First-principles data

According to r2SCAN+rVV10, the etch step *ReF + *F → ReF2(g) (the Re is an adatom, and takes F from the terrace) on Re(0001) + 3.8 F nm⁻² (terrace) (lateral cell area of 1.05 nm²) (remark: not checked against measurements; the open-shell product is less sure) has a reaction energy (to the separated products) of 5.34 eV, a desorption energy of the gaseous product of 5.49 eV and a desorption energy of the gaseous product (from its lowest adsorbed form found) of 5.62 eV.

At the HSE06-D3(BJ)//r2SCAN+rVV10 level, the etch step (*Si)GeCl3 → *SiCl + GeCl2(g) (GeCl2 leaving) on Si(111), with one H on each top Si atom (1.15 nm² cell) (remark: r2SCAN+rVV10 missed its lab check on desorption) shows a reaction energy (to the separated products) of 0.95 eV and a desorption energy of the gaseous product of 0.47 eV.

At the RPBE//r2SCAN+rVV10 level, the reaction CH3* + H* → CH4(g) (recombinative desorption) at the two atoms of one dimer (Si-CH3 and Ge-H) on Si(001)-(2×1):H surface, apart from the reacting sites (2.36 nm² slab cell) (remark: not checked against measurements; other bonds change too; the surface rearranged as it relaxed) shows a reaction energy (to the separated products) of 1.00 eV, a reaction energy (to the adsorbed products, before desorption) of 1.09 eV and a desorption energy of the gaseous product of -0.10 eV.

At the r2SCAN+rVV10//rev-vdW-DF2 level, the reaction Al(CH3)Cl2* → AlCl2* + CH3* on Al/Ni-terminated NiAl(110) (remark: this method puts whole depositions too far uphill) shows a reaction energy (each species adsorbed separately) of 0.27 eV.